DFT results

Q: What does DFT-LDA give for t-HfO2:Sc (P42/nmc) with 12.5% Sc on the cation sublattice and 3.12% charge-compensating V_O on the O sublattice (-2% biaxial strain relative to the polar phase's (001) plane, lowest-energy orientation for this phase, one Hf28Sc4O62 SQS cell) (remark: not checked against measurements)?
A: The mean high-frequency relative permittivity is 5.14.